First-principles data

w-indium nitride, substitutional Si impurity at the N site by DD-RSH-CAM (remark: this charge state isn't settled) -> displacement of the Si atom from the lattice site (charge +4) 2.50 Å
transition state 3 for the HF2⁻-mediated scission of the Si–Si bond in Si(OH)3–Si(SiH3)3 (model cluster for Si) in water, 3 further explicit waters, etchant at 1 mol/L, associative path; at this point: 3 H transfers by ωB97M-V/SMD//B3LYP-D4 -> intrinsic atomic orbital charge on the central Si 1.96 e, intrinsic atomic orbital charge on the leaving Si -0.33 e
Ru(0001)-(2×2) with 0.25 ML of O in hcp sites, Mo atom (bonded to 4 N, and to O and Ru of the surface) of intact adsorbed Mo(NtBu)2(NMe2)2, coverage 0.57 per nm² by RPBE ΔSCF on r2SCAN+rVV10 geometries (remark: its lab check passed, but had no case like this; its calibration, in a metal, may not carry over; less sure for a transition metal in a compound) -> core-level Mo 3d5/2 binding energy (from the Fermi level, calibrated to one measured line) 229.23 eV
clean GaAs (110) facet, reaction Sb(CH3)3(g) → Sb(CH3)2* + CH3* (dissociative adsorption; Sb(CH3)2 goes to the As atom and CH3 to the Ga atom) at two bonded surface atoms (bare Ga and bare As), 1.35 nm² cell by r2SCAN+rVV10 (remark: this method missed its lab check on barriers; a higher saddle may lie on the way) -> activation barrier (from the adsorbed state) 1.84 eV, transition-state energy (relative to the separated reactants) 0.70 eV, reverse barrier 2.06 eV
a-In-Zn-O (cation ratio In:Zn = 1:5), O atom (bonded to 2 In and 2 Zn; 2.90 Å from the defect) at an O vacancy holding one H (charge -1; as H on metal; the missing O was bonded to 4 Zn; nearest metals Zn at 1.9 Å, Zn at 1.9 Å, Zn at 2.0 Å, Zn at 2.5 Å and In at 3.0 Å) by HSE06 on r2SCAN geometries (remark: such values missed their lab check; a learned potential made the glass; it may ionize in a larger cell; metals trap two of the electrons, and in HSE06 such forms are almost never as stable as charge +1; the sign means little, as η is near 1) -> quadrupole coupling C_Q of ¹⁷O 2.34 MHz
HfF4 (-111) surface, reaction HfH2* + F* + SiH4(g) → HfH3* + SiH3F(g) at a top Hf atom (originally bonded to 6 F), 1.78 nm² cell by HSE06-D3(BJ)//r2SCAN+rVV10 (remark: not checked against measurements) -> reaction energy of the ligand's uptake 0.79 eV
a-In-Zn-O (cation ratio In:Zn = 1:3), O atom (bonded to 4 Zn; 3.25 Å from the defect) at an O vacancy (charge 0; the missing O was bonded to 1 In and 3 Zn; nearest metals Zn at 1.8 Å, Zn at 1.9 Å, In at 2.2 Å, Zn at 2.8 Å and Zn at 3.4 Å) by r²SCAN (remark: not checked against measurements; a learned potential made the glass; with the core hole its sign may differ) -> initial-state O 1s binding-energy shift (relative to its element's mean in the defect-free film) 0.13 eV, initial-state O 1s binding-energy shift (relative to the same atom without the defect) 0.01 eV
clean Pd(111) surface, O atom (in OH; bonded to H, and to 3 Pd of the surface) of the adsorbed product of the step H2O → OH* + H* (H2O dissociates at a bond to H), coverage 0.95 per nm² by r2SCAN ΔSCF on r2SCAN+rVV10 geometries (remark: not checked against measurements; the product may have lower forms) -> core-level O 1s binding-energy shift (relative to O bonded to 2 H in gaseous H2O, after adding the adsorbate-free surface's work function) -4.11 eV, initial-state part of the O 1s shift (relative to O bonded to 2 H in gaseous H2O, after adding the adsorbate-free surface's work function) 1.43 eV, final-state (screening) part of the O 1s shift (relative to O bonded to 2 H in gaseous H2O, after adding the adsorbate-free surface's work function) -5.54 eV
substitutional C on the Ga site near the interface of Al2O3 on GaN(0001), 3.3 Å into the GaN from interface 1, the Ga face, (0001), of GaN against Al2O3 by r²SCAN (remark: one site in one model; a metastable level in HSE06; includes a wider rearrangement of the stack; involves a charge at which the stack's own anions bond to each other; an unsure charge correction; the same calculation in HSE06 missed its lab check) -> transition level above valence band of GaN (+3/+2) 1.58 eV
amorphous La2O3, reaction La-O + H2 → La-H + H-O of one molecule with one La-O bond, at the bond with the lowest transition state found by r2SCAN on r2SCAN+rVV10 geometries (remark: barely checked against measurements; a learned potential made the glass; probably about 0.2 eV too low, to judge by coupled cluster on molecules; the search is unsure in glasses with a metal; not counting bonds whose product is barely a minimum; the attacked bond doesn't fully break) -> activation barrier (from the molecule's lowest state beside the bond) 0.10 eV
monoclinic hafnia (P2_1/c, no. 14), Zr-Nb pair (Zr_Hf–Nb_Hf), charge 0, spin 1/2, about C1 symmetry, nucleus: O with 1 Nb at 2.04 Å, 1 Zr at 2.04 Å and 1 Hf at 2.14 Å, 2.04 Å from the atom with the most spin by HSE -> isotropic ¹⁷O hyperfine coupling a 3.08 MHz, axial ¹⁷O hyperfine coupling b (A∥ = a + 2b) -3.83 MHz, net spin on the atom (in its Voronoi cell) 0.033 electrons, net p spin on the atom (in its PAW sphere) 0.005 electrons
bare TiN(100), ordered monolayer of the carboxylic acid C12H25NO2 (R-COOH → RCOO* + ½ H2, R = 11-aminoundecyl) by BEEF-vdW on rev-vdW-DF2 geometries (remark: this kind of calculation missed its lab check) -> packing density with the lowest energy per molecule (out of 3.2, 3.74 and 4.48) 3.74 molecules/nm²
cubic boron nitride, H-vacancy pair (H_i–v_B), charge -1, spin 1/2, about Cs symmetry, nucleus: N with 3 B at 1.52 to 1.53 Å, with the most spin by r2SCAN on HSE06 geometries -> quadrupole coupling eQVzz/h of ¹⁴N 1.98 MHz, net spin on the atom (in its Voronoi cell) 0.571 electrons
the reaction H2O2* → 2 OH* on Ir(111) precovered with 1.9 (Cp) per nm², 1.61 nm² cell by rev-vdW-DF2 (remark: the layer has a lower arrangement that the search missed) -> O-O distance in the transition state (breaking bond) 1.62 Å, magnitude of the transition state's imaginary frequency (rigid slab) 318 cm-1, net Bader charge on the adsorbate in the transition state -0.17 e, zero-point correction to the forward barrier -0.04 eV
HfZrO4 (Pc), C on O's site next to La on Hf's site, polar orthorhombic phase, Hf and Zr in alternate (001) planes, charge 0, spin 1/2, on the O site with 2 Hf and 2 Zr at a mean 2.19 Å, about C1 symmetry, nucleus: Zr with 6 O at 2.05 to 2.18 Å and 1 C at 2.59 Å, 2.59 Å from the atom with the most spin by HSE (remark: this charge is never the stable one) -> quadrupole coupling eQVzz/h of ⁹¹Zr -26.9 MHz, field-gradient asymmetry η 0.89, net spin on the atom (in its Voronoi cell) 0.076 electrons, net s spin on the atom (in its PAW sphere) 0.009 electrons, net p spin on the atom (in its PAW sphere) 0.005 electrons, net d spin on the atom (in its PAW sphere) 0.040 electrons
CoSi2 (Fm-3m), randomly placed Ir atoms on Co sites, 12.1 per 100 lattice sites, or 36% of the Co sites by GGA-PBEsol (remark: a cell changed shape, which a film might not allow) -> shortest distance from Ir to the nearest Ir 3.10 Å, shortest distance from Ir to the nearest Co 3.21 Å, shortest distance from Ir to the nearest Si 2.38 Å, shortest distance from Co to the nearest Co 3.60 Å, shortest distance from Co to the nearest Si 2.20 Å, shortest distance from Si to the nearest Si 2.41 Å
adlayer of Cp on Al-terminated D023-ZrAl3(110), 2.45 nm² cell by rev-vdW-DF2 -> work function (4.9 per nm²) 4.25 eV, mean Bader charge per adsorbate (4.9 per nm²) -0.77 e
crystalline Lu(iPr-guan)3, molecular crystal, space group P-1, 2 formula units per primitive cell, hypothetical packing copied from the Er analogue by r2SCAN+rVV10//rev-vdW-DF2 (remark: the same calculation in rev-vdW-DF2 missed its lab check on differences between like compounds) -> static sublimation energy (no vibrations) 159.3 kJ/mol, sublimation enthalpy at 298 K 155.8 kJ/mol
reaction Ti(C6H6)* → Ti(cyclo[CCHCHCHCHCH])* + H* on Si/Ti-terminated Ti5Si3(0001) by RPBE//rev-vdW-DF2 (remark: the program warned about an electronic state) -> activation barrier from the adsorbed reactant 0.56 eV
bare AlN(10-10) surface, C atom (in C10H24N3W; bonded to N and 3 C; one of 2 alike) of reacted W(NtBu)2(NMe2)2 (split into C10H24N3W (on Al and N) and C2H6N (on Al)), coverage 0.59 per nm² by PBEsol ΔSCF on r2SCAN+rVV10 geometries (remark: its lab check passed, but had no case like this; other products may be lower) -> core-level C 1s binding energy (from the vacuum level of the adsorbate-free surface, calibrated to one measured line) 291.34 eV
Br/Si(100)-(2×1) with Br-Si-Si-Br dimers, etch step (*Si)SiBr3 + Cl2(g) → *SiCl + SiBr3Cl(g) (Cl2 breaking the last Si-Si back bond; once the site has reacted with 2 Br2), 1.18 nm² cell by r2SCAN+rVV10 (remark: not checked against measurements; includes the strain of a crowded layer; may include the relief of strain in an etched pit) -> reaction energy (from the separated reactants to the separated products) -5.45 eV
wurtzite GaN (P63mc), Mn on Ga's site next to P on N's site, charge +1, spin 3/2, about Cs symmetry, nucleus: Ga with 4 N at 1.93 to 1.95 Å, 3.29 Å from the atom with the most spin, mean of 2 alike by DD-PBE0 on HSE06 geometries -> quadrupole coupling eQVzz/h of ⁶⁹Ga 6.83 MHz, net spin on the atom (in its Voronoi cell) 0.012 electrons
amorphous In-Ga-Zn oxide (In:Ga:Zn = 2:1:3), O atom (bonded to 2 In, 1 Ga and 1 Zn at 1.89 to 2.30 Å), defect-free, quenched sample 6 by HSE06 on r2SCAN geometries (remark: such values missed their lab check; a learned potential made the glass) -> quadrupole coupling C_Q of ¹⁷O -2.14 MHz
polar orthorhombic HfO2 (No. 29) with La on 12.5% of cation sites, filling adjacent cation planes perpendicular to the b axis one after another, and compensating vacancies on 3.12% of O sites, stress-free, Hf28La4O62 cell, single domain, axis 1 the long one and 3 along the polarization as counted from fluorite by GGA-PBEsol (remark: not checked against measurements) -> elastic constant C11 322 GPa, elastic constant C22 343 GPa, elastic constant C33 349 GPa, elastic constant C23 121 GPa, elastic constant C13 111 GPa, elastic constant C12 133 GPa
clean Ge(001)-(2×1) surface, band of the Si-H stretch of SiH bonded to two Cl and Ge (one mode per cell) at the reacting site after the step SiH2Cl2(g) → SiHCl2* + H* (at the two atoms of one dimer (bare Ge and bare Ge)), 2.6 nm² cell by GGA-PBEsol (remark: the product may have lower forms) -> mean length of the stretching bonds 1.497 Å
a-In–Ga–Zn–O with cation ratio In:Ga:Zn = 3:2:1, In atom (bonded to 5 O; 2.68 Å from the defect) at interstitial H (charge -1; as H on metal; nearest metals In at 1.9 Å, In at 2.2 Å, In at 2.7 Å, In at 2.8 Å and Ga at 2.9 Å) by r²SCAN (remark: not checked against measurements; a learned potential made the glass; usually not the lowest form at this charge; without the cell's charged background, about 0.2 eV higher per unit of positive charge; with the core hole its sign may differ) -> initial-state In 1s binding-energy shift (relative to its element's mean in the defect-free film) 0.62 eV, initial-state In 1s binding-energy shift (relative to the same atom without the defect) 0.21 eV
amorphous SiO2 slab carrying 4.1 F atoms per nm² of surface, etch step (*O)3SiF + ClF3(g) → (*O)2SiF2 + *OClF2 (ClF3 breaking the Si-O back bond), at the Si that starts bonded to F at 1.56, O at 1.61, O at 1.62 and O at 1.64 Å, whose 1.64 Å bond breaks, 1.45 nm² cell by r2SCAN+rVV10 (remark: not checked against measurements; one patch of a glass that a learned potential made; one site of one small amorphous model; the surface is metastable, as it has a lower form) -> adsorption energy before reaction (negative if bound) -0.54 eV, reaction energy (from the separated reactants to the product) -1.30 eV, reaction energy (from the separated reactants to the product, at the best site found) -1.97 eV
cadmium-doped GaAlAs2 (P-4m2) containing 3.4×10²⁰ cm⁻³ of substitutional Cd_Al (3.12% of that sublattice), ordered alloy, periodic array of neutral dopants, at the undoped r2SCAN lattice, no spin-orbit coupling by LAK on r2SCAN geometries (remark: not checked against measurements) -> number of free holes per dopant 1
Ga and Gd co-doped wurtzite AlN (16.7% and 16.7% of cation sites, respectively), stress-free, one quasi-random Al32Ga8Gd8N48 cell, lowest unconstrained path found for polarization reversal in 48 formula units by r²SCAN (remark: not checked against measurements) -> switching barrier 65.6 meV per formula unit
Ge on Si's site near the interface of SiO2 on the polar faces of 4H-SiC, 1.1 Å into the amorphous SiO2 from interface 2, the C face, (000-1), of 4H-SiC against SiO2, at a site bonded to 1 C + 3 O, Fermi level at the VBM of 4H-SiC, against Ge and Si by HISS (remark: one site in one model; not checked against measurements) -> formation energy (charge 0) 3.58 eV
(110) surface of RuAl with 4.0 terrace F per nm², etch step *RuF2 + *F → RuF3(g) (the Ru is an adatom, and takes F from the terrace), 1.00 nm² cell by rev-vdW-DF2//r2SCAN+rVV10 (remark: not checked against measurements; its electronic state is in doubt; r2SCAN+rVV10's magnetism here may be an artefact) -> reaction energy (to the adsorbed products, before desorption) 0.87 eV, reaction energy (to the adsorbed product in its lowest form found) 0.08 eV
ZrN (Fm-3m), dissolved In, rich limits set by the pure elements or spontaneous vacancies, ignoring other compounds by RPBE on r2SCAN geometries (remark: the same calculation in r2SCAN missed its lab check) -> equilibrium activation energy of diffusion by N vacancies, from its most stable site (Zr-rich) 4.99 eV, equilibrium activation energy of diffusion by N vacancies, from its most stable site (N-rich) 10.90 eV